{"compound": "LaZnAl3", "space_group": "I-4m2", "method": "BEEF-vdW", "volume [Å³/atom]": 20.9}
{"compound": "MnCo", "space_group": "Pm-3m", "system": "+3.6% equibiaxial strain in (110)", "method": "HSE06", "density of states within about 0.2 eV of the Fermi level [states/eV per atom]": 0.427, "spin polarisation near the Fermi level [%]": -41.94, "largest spin moment on one atom [μB]": 4.012}
{"compound": "LaLiO2", "space_group": "P6_3/mmc", "method": "EV93", "mean electronic relative permittivity": 3.369, "long-wavelength refractive index (mean over directions)": 1.836, "birefringence (extraordinary less ordinary index)": -0.264}
{"compound": "TaAlAg4", "space_group": "F-43m", "method": "r2SCAN", "density of states within about 0.2 eV of the Fermi level [states/eV per atom]": 1.094}
{"compound": "MgCdSe2", "space_group": "P-4m2", "method": "HSE06", "calculated band gap [eV]": 2.37}
{"compound": "PtCuAl2", "space_group": "Fm-3m", "method": "PET-OMAD-S (machine-learned potential)", "volume [Å³/atom]": 13.6}
{"compound": "In3AlSb2As2", "space_group": "C2", "system": "pressure: 1 GPa", "method": "PBEsol", "volume [Å³/atom]": 29.2}
{"compound": "FeSi", "space_group": "Pm-3m", "system": "+3% equibiaxial strain in (001)", "method": "HISS", "lowest optical phonon at the zone centre (negative if imaginary) [cm⁻¹]": 297.8}